crystal	space group	case	experiment	method	result
Mo4Co2CuNi	No. 25	2 + 2 superlattice	-	r2SCAN+rVV10	near-Fermi-level density of states (DOS, window half-width ≈ 0.4 eV) 0.777 states/eV per atom
VFe	No. 221	-	ordered moment 0.91 μB (for Fe, ordered alloy, average Fe moment)	DFT (PBEsol)	near-Fermi-level density of states (DOS, window half-width ≈ 0.4 eV) 1.329 states/eV per atom; spin polarization around the Fermi energy 45.60 %; largest local magnetic moment (spin contribution) 0.903 μB
HfVTe4	P-3m1	1 + 1 superlattice	-	rVV10	near-Fermi-level density of states (DOS, window half-width ≈ 0.4 eV) 0.623 states/eV per atom; spin polarization around the Fermi energy 55.72 %; Hill shear modulus 14.50 GPa; polycrystalline Young's modulus (Hill) 37.91 GPa; stiffness matrix element C11 60.25 GPa; stiffness matrix element C12 31.05 GPa
L12 VIr3	-	-	-	DFT (PBEsol)	near-Fermi-level density of states (DOS, window half-width ≈ 0.4 eV) 0.674 states/eV per atom